r2SCAN with half a core hole run on amorphous InGaZnO4 of low density (4.75 g/cm³), O atom (neighbours Ga at 1.82 Å (which has 4 O), Zn at 1.86 Å (3 O), Zn at 1.88 Å (3 O); 3.32 Å from the defect) at an O vacancy (charge 0; the missing O was bonded to 1 In, 1 Ga and 1 Zn; nearest metals In at 1.7 Å, Ga at 1.7 Å, Zn at 2.4 Å, Ga at 3.0 Å and Zn at 3.7 Å), 1 eV broadening, energy scale calibrated to ZnO's measured peak (remark: not checked against measurements; a learned potential made the glass) finished: peak cross-section of the O K-edge absorption (1st of 2 peaks) = 1.14 Mb, peak cross-section of the O K-edge absorption (2nd of 2 peaks) = 0.55 Mb
LAK with a full core hole on r2SCAN geometries run on amorphous gallium zinc oxide with an atomic Ga:Zn ratio of 1:5, O atom (neighbours Ga at 1.88 Å (which has 4 O), Zn at 1.91 Å (4 O), Zn at 2.04 Å (5 O), Zn at 2.12 Å (5 O)), defect-free, quenched sample 3, 1 eV broadening, energy scale calibrated to ZnO's measured peak (remark: not checked against measurements; a learned potential made the glass) finished: peak cross-section of the O K-edge absorption (the only peak) = 1.12 Mb
LAK with a full core hole on r2SCAN geometries run on amorphous indium zinc oxide with an atomic In:Zn ratio of 5:1, O atom (neighbours In at 2.14 Å (which has 5 O), In at 2.18 Å (6 O), In at 2.18 Å (6 O), In at 2.37 Å (6 O); 3.35 Å from the defect) at an O vacancy (charge +2; the missing O was bonded to 2 In and 1 Zn; nearest metals Zn at 2.1 Å, In at 2.5 Å, In at 2.5 Å, Zn at 2.6 Å and In at 3.4 Å), 1 eV broadening, energy scale calibrated to ZnO's measured peak (remark: not checked against measurements; a learned potential made the glass) finished: peak cross-section of the O K-edge absorption (1st of 3 peaks) = 0.96 Mb, peak cross-section of the O K-edge absorption (2nd of 3 peaks) = 0.72 Mb, peak cross-section of the O K-edge absorption (3rd of 3 peaks) = 0.35 Mb
r2SCAN with a full core hole run on amorphous indium gallium oxide with an atomic In:Ga ratio of 2:1, O atom (of a hydroxyl; neighbours In at 2.15 Å (which has 6 O), In at 2.16 Å (6 O); H at 0.969 Å; 0.97 Å from the defect) at interstitial H (charge +1; as a hydroxyl; nearest metals In at 2.5 Å, In at 2.6 Å, In at 2.8 Å, Ga at 2.9 Å and In at 3.0 Å), 1 eV broadening, energy scale calibrated to ZnO's measured peak (remark: not checked against measurements; a learned potential made the glass; includes a lasting rearrangement of the glass) finished: peak cross-section of the O K-edge absorption (1st of 3 peaks) = 1.31 Mb, peak cross-section of the O K-edge absorption (2nd of 3 peaks) = 0.69 Mb, peak cross-section of the O K-edge absorption (3rd of 3 peaks) = 0.45 Mb
r2SCAN with half a core hole run on amorphous gallium zinc oxide with an atomic Ga:Zn ratio of 1:1, O atom (of a hydroxyl; neighbours Zn at 2.05 Å (which has 4 O), Ga at 2.08 Å (5 O), Zn at 2.15 Å (4 O); H at 0.978 Å; 0.98 Å from the defect) at interstitial H (charge +1; as a hydroxyl; nearest metals Zn at 2.4 Å, Ga at 2.4 Å, Zn at 2.4 Å, Ga at 2.6 Å and Zn at 3.0 Å), 1 eV broadening, energy scale calibrated to ZnO's measured peak (remark: not checked against measurements; a learned potential made the glass) finished: peak cross-section of the O K-edge absorption (1st of 2 peaks) = 1.60 Mb, peak cross-section of the O K-edge absorption (2nd of 2 peaks) = 0.41 Mb
LAK with a full core hole on r2SCAN geometries run on amorphous indium zinc oxide with an atomic In:Zn ratio of 2:1, O atom (neighbours In at 2.10 Å (which has 5 O), In at 2.15 Å (3 O), In at 2.20 Å (6 O); 3.15 Å from the defect) at an O vacancy (charge 0; the missing O was bonded to 3 In; nearest metals In at 1.6 Å, In at 2.0 Å, In at 2.4 Å, Zn at 3.1 Å and In at 3.5 Å), 1 eV broadening, energy scale calibrated to ZnO's measured peak (remark: not checked against measurements; a learned potential made the glass) finished: peak cross-section of the O K-edge absorption (1st of 4 peaks) = 1.01 Mb, peak cross-section of the O K-edge absorption (2nd of 4 peaks) = 0.64 Mb, peak cross-section of the O K-edge absorption (3rd of 4 peaks) = 0.62 Mb, peak cross-section of the O K-edge absorption (4th of 4 peaks) = 0.38 Mb
LAK with a full core hole on r2SCAN geometries run on amorphous indium zinc oxide with an atomic In:Zn ratio of 1:5, O atom (neighbours Zn at 1.91 Å (which has 3 O), Zn at 1.93 Å (4 O), Zn at 2.02 Å (4 O), Zn at 2.03 Å (4 O)), defect-free, quenched sample 4, 1 eV broadening, energy scale calibrated to ZnO's measured peak (remark: not checked against measurements; a learned potential made the glass) finished: peak cross-section of the O K-edge absorption (1st of 3 peaks) = 0.85 Mb, peak cross-section of the O K-edge absorption (2nd of 3 peaks) = 0.85 Mb, peak cross-section of the O K-edge absorption (3rd of 3 peaks) = 0.50 Mb
r2SCAN with a full core hole run on amorphous indium gallium oxide with an atomic In:Ga ratio of 1:2, O atom (neighbours Ga at 1.88 Å (which has 4 O), Ga at 1.88 Å (5 O), In at 2.20 Å (5 O); 2.26 Å from the defect) at an O vacancy (charge +2; the missing O was bonded to 2 In and 2 Ga; nearest metals In at 2.0 Å, Ga at 2.3 Å, Ga at 2.4 Å, In at 2.5 Å and In at 3.5 Å), 1 eV broadening, energy scale calibrated to ZnO's measured peak (remark: not checked against measurements; a learned potential made the glass) finished: peak cross-section of the O K-edge absorption (1st of 4 peaks) = 1.08 Mb, peak cross-section of the O K-edge absorption (2nd of 4 peaks) = 1.00 Mb, peak cross-section of the O K-edge absorption (3rd of 4 peaks) = 0.70 Mb, peak cross-section of the O K-edge absorption (4th of 4 peaks) = 0.53 Mb